Calculated properties

[r2SCAN] polar orthorhombic (Pca21) Hf0.5Zr0.5O2 with Sr on 3.12% of the cation sites and compensating vacancies on 1.56% of the O sites, (001) film at +1% biaxial strain, one quasi-random Zr16Hf15SrO63 cell, uniform polarization reversal through the tetragonal structure (remark: the same calculation in r2SCAN+rVV10 missed its lab check; real films switch at far lower fields): intrinsic coercive field from the path's steepest slope (forward) = 11.0 MV/cm, intrinsic coercive field from the path's steepest slope (backward) = 7.4 MV/cm
[r2SCAN] Ti-substituted Pca2₁ Hf₀.₂₅Zr₀.₇₅O₂, 6.25% of cation sites, no applied stress, Zr₂₃Hf₇Ti₂O₆₄ quasirandom supercell (one configuration), homogeneous reversal via polar-spacer layer interchange (remark: the same calculation in r2SCAN+rVV10 missed its lab check; another path to the same state is lower; real films switch at far lower fields): intrinsic coercive field from the path's steepest slope (forward) = 9.9 MV/cm, intrinsic coercive field from the path's steepest slope (backward) = 10.2 MV/cm